According to HSE06 on r2SCAN geometries, an O atom (bonded to 1 In, 1 Ga and 1 Zn at 1.82 to 2.11 Å) in a-InGaZnO4 obtained at a quenching rate of 3 K ps⁻¹ (defect-free, quenched sample 4) (remark: such values missed their lab check; a learned potential made the glass; the sign means little, as η is near 1) has a ¹⁷O C_Q of 4.06 MHz.